{"compound": "Mn diffusion along the Σ11 (113)[1-10] symmetric tilt grain boundary in fcc Ir", "method": "PBEsol", "remark": "the same calculation in r2SCAN missed its lab check", "solute segregation energy from the preferred site in bulk iridium (negative for binding) [eV]": -0.05}